OH-terminated Cu2O(100) (5.6 bridging groups per nm², a model for native Cu oxide) relative to OH-terminated amorphous SiO2 (4.1 groups per nm²), initial uptake of MoCl5 after the inhibitor butanethiol (100 Pa; a layer with a one-molecule gap in each cell wherever it stays), precursor pressure at the surface 10 Pa; transition-state theory on HSE06-D3(BJ)//r²SCAN+rVV10 (no better than guessing on published processes) (remark: r2SCAN+rVV10 missed its lab check on sticking probabilities; first steps on ideal surfaces, not a film's selectivity; one patch of a glass that a learned potential made; the slab has a lower form; this approach missed its lab check on selectivity; uptake on SiO2 may be too low; uptake on oxidised Cu may be too low); log10 of the uptake rate on oxidised Cu over that on SiO2 (400 °C) -1.3; log10 of the uptake rate on oxidised Cu over that on SiO2 (550 °C) -1.2